Calculated properties

## Ca<sub>4</sub>Ag (space group I4/m, #87)
LDA results
E<sub>f</sub>: -0.1 eV/atom

## Ge<sub>3</sub>In<sub>2</sub>S<sub>6</sub> (space group R3m, #160)
HSE06 results
average DOS within approximately ±0.4 eV of the Fermi level: 0.120 states/eV per atom